Calculated properties

NiCu4Al5 in C2/m was studied in DFT-r2SCAN, where its volume equals 13.4 Å³ per atom. Ga$_{3}$Nd$_{5}$ in I4/mcm was studied in DFT-r2SCAN, where its volume equals 28.3 Å³ per atom.